crystal, symmetry, case, method, remark, result, measured
NaPbF3, R3c, -, DFT-r2SCAN, -, mean electron mass 0.71 electron masses, -
tetragonal intermetallic Sc₄MgPd₃, P4/mmm, -, DFT-r2SCAN, -, computed band gap 0.00 eV, -
tetragonal intermetallic WPt₆Zn, P4/mmm, -, DFT-r2SCAN, -, "sizes of spin moments (with spin-orbit coupling, W) 0.03 μB", -
tetragonal intermetallic Sc₃Ru₂Pd, P4/mmm, -, DFT-r2SCAN, -, wavelength (dip in reflectance) 510 nm; reflectance (dip in reflectance) 40 %, -
tetragonal Mg₄PbSi (magnesium lead silicide), P4/mmm, -, DFT-r2SCAN, -, states at Fermi level with spin-orbit coupling 0.04 per eV per atom, -
hexagonal Sr₂PtCuP₂ (strontium platinum copper phosphide), P6̄m2, -, DFT-r2SCAN, -, bulk modulus 83 GPa, -
monoclinic ruthenium(IV) bromide (RuBr₄), P2/m, -, r2SCAN+rVV10, -, electron density of states mass 10 m_e; effective density of conduction states at 300 K 8.2e+20 per cm³; distance to the next conduction band of its spin 0.00 eV; hole mass 4.9 m_e; hole density of states mass 9.1 m_e; effective density of valence states at 300 K 6.9e+20 per cm³, -
orthorhombic intermetallic Mg₁₄ZnSn, Amm2, 119Sn Mössbauer parameters, DFT-r2SCAN, -, isomer shift against CaSnO3 or SnO2 (Sn) 2.30 mm/s; quadrupole splitting (Sn) -0.49 mm/s; field gradient Vzz (Sn) 5.85 ×10²¹ V/m²; field gradient's asymmetry (Sn) 0.33, -
ZrAu8, I4/mmm, -, DFT-r2SCAN, -, volume 18.0 Å³ per atom, -
monoclinic La₂Ru₂Zn₂C (lanthanum ruthenium zinc carbide), C2/m, -, DFT-r2SCAN, -, field gradient Vzz (La) 7.29 ×10²¹ V/m²; field gradient's asymmetry (La) 0.44; quadrupole coupling size (La) 36.3 MHz; highest NQR line (La) 7.63 MHz; field gradient Vzz (Ru) 3.30 ×10²¹ V/m²; field gradient's asymmetry (Ru) 0.88, -
orthorhombic intermetallic LaRh₂Ga, Pmmn, -, DFT-r2SCAN, "metallic, and in good metals electrons carry most of the heat", bulk over shear modulus 3.48; longitudinal sound speed 3.92 km/s; transverse sound speed 1.79 km/s; mean sound speed 2.01 km/s; Debye temperature 223 K; minimum lattice thermal conductivity 0.58 W/(m K), -
hexagonal MoPdP₂ (molybdenum palladium phosphide), P6₃/mmc, -, DFT-r2SCAN, -, computed band gap 0.00 eV, -
rhombohedral intermetallic SrCa₂YAu₄, R3̄m, -, DFT-r2SCAN, -, absorption of a small sphere in water (400 to 700 nm) 35 μm²/μm³; absorption of a small sphere in water (700 to 1350 nm) 5.4 μm²/μm³, -
monoclinic InV₃O₉ (indium vanadium oxide), C2/c, -, DFT-r2SCAN, -, mean Bader charge (In) 2.12 e; mean Bader charge (V) 2.31 e; mean Bader charge (O) -1.01 e, -
tetragonal intermetallic Ba₅Pd₂Au, I4/mcm, -, DFT-r2SCAN, -, states at Fermi level with spin-orbit coupling 0.63 per eV per atom, -
CsKEu2Bi2, P4mm, -, r2SCAN+rVV10, -, site moments (Eu) 6.93 μB, -
CrF3, R-3, -, DFT-HSE06, -, sizes of the largest moments within atomic spheres (Cr) 2.44 μB, "CrF3 (rhombohedral VF3 type, R-3c): ordered moment = 3 μB (for Cr, neutron diffraction)"
tetragonal SrAg₂Sb₂ (strontium silver antimonide), P4/nmm, -, r2SCAN+rVV10, -, energy of formation -0.49 eV per atom, -
triclinic LiH₂C₅O₄, P1̄, -, DFT-r2SCAN, -, electron mass (at 13° from [1−10]) 4.7 m_e; electron mass (at 20° from [11−1]) 7.2 m_e; electron mass (at 17° from [111]) 36 m_e, -
monoclinic GeCl₂·2H₂O, P2₁/c, -, r2SCAN+rVV10, -, mean Bader charge (Ge) 1.22 e; mean Bader charge (O) -1.26 e; mean Bader charge (H) 0.64 e; mean Bader charge (Cl) -0.64 e, -
triclinic C₁₆H₂₃N₃O₆, P1, -, r2SCAN+rVV10, -, mean electron mass 5.70 electron masses, -
trigonal NaYCu₂Sb₂ (sodium yttrium copper antimonide), P3̄m1, -, DFT-r2SCAN, -, absorption of a small sphere in water (400 to 700 nm) 13 μm²/μm³; absorption of a small sphere in water (700 to 1350 nm) 2.7 μm²/μm³, -
cubic potassium hexahydridosilicate, -, -, DFT-r2SCAN, -, r2SCAN gap without the coupling 2.53 eV, -
orthorhombic intermetallic CaZn₂Ga, Amm2, -, DFT-r2SCAN, -, width of hyperbolic range 0.00 eV; mean interband ε2 from 800 to 2500 nm 37, -